Calculated properties

CaMn(SeO₄)₂ [I4̄m2, #119], temperature: 300 K / r2SCAN+U / κ_ph 1.6 W/m·K / κ_L (isotopically pure) 1.6 W/m·K / lattice thermal conductivity κ_L for 100 nm grains 1.5 W/m·K / lattice component of thermal diffusivity 0.69 mm²/s / volumetric specific heat at constant volume 2.37 MJ/(m³ K) / heat-capacity-weighted mean anharmonic linewidth relative to frequency (%) 5.7